Simulation summary

compound, symmetry, system, functional, N(E) within ~0.4 eV of E_F [states/eV per atom]
TaCr2, Fd-3m, "Cd substituting for Cr, 1 in 16", DFT-PBEsol, 0.915